First-principles data

r2SCAN gives Ca5MnO6 in C2/m (temperature: 300) (remark: without scattering by spins) a phonon thermal conductivity κph in the direction where it is highest, from the Boltzmann equation with r2SCAN at 300 K of 4.88 W m⁻¹ K⁻¹, an average lattice thermal conductivity κL at 300 K without isotope scattering (Boltzmann transport equation, r2SCAN) of 4.80 W m⁻¹ K⁻¹, an aa component of the lattice thermal conductivity tensor at 300 K (BTE with r2SCAN force constants) of 4.87 W m⁻¹ K⁻¹, a BTE-calculated b-direction phonon thermal conductivity κph at 300 K in r2SCAN of 4.74 W m⁻¹ K⁻¹ and a c-axis phonon thermal conductivity κph at T = 300 K (Boltzmann transport equation, r²SCAN meta-GGA) of 4.74 W m⁻¹ K⁻¹.

phonons alone in r²SCAN, at 300 K gives HfZrO in P2_1/c an electron mean free path λ at 300 K (r2SCAN) of 7.3 nm.

MPB, on r²SCAN with the gap of HSE06 gives wolframite InTaO4 a minimum waveguide pitch (two guides, λ = 633 nm) of 1014 nm.

PBEsol gives ZrRhCu in Cmcm (wavelength: 633, thickness: 10) a mean absorption cross section per unit volume of a small sphere in water at wavelengths from 400 to 700 nm of 12.8 μm² per μm³, a mean absorption cross section per unit volume of a small sphere in water at wavelengths from 700 to 1350 nm of 5.2 μm² per μm³ and an avg. imaginary dielectric constant from band-to-band transitions (800–2500 nm) of 37.8.